First-principles data

When orthorhombic KGa(SeO3)2 (#62) is calculated with r2SCAN with spin–orbit coupling, the VB spin splitting is 0.00 meV, the valence-band spin-splitting coefficient α is 0.00 eV Å, the spin-orbit-induced spin splitting in the conduction band is 0.00 meV and the coefficient α of the linear-in-k spin splitting in the conduction band is 0.00 eV Å.
When orthorhombic HfZr5 (#65) is calculated with r²SCAN, the real dielectric function ε_1(633 nm) is -5.2 and the imaginary permittivity ε″ at 633 nm is 17.
We ran HSE06 on cubic WO2 (#225) and found that its size of the largest magnetic moment inside any tungsten atomic sphere is 1.12 μB.
We ran r²SCAN on tetragonal CaCr4C4 (#87) and found that its magnetic moment at the Cr site is 0.73 μB and its magnetic moment at the C site is -0.12 μB.